With MACE-MPA-0 (machine-learned potential), we obtain for Ga4PN2As (Amm2) a mixing energy relative to Ga4P3As and Ga4N3As in the Amm2 structure of 75.55 meV per atom.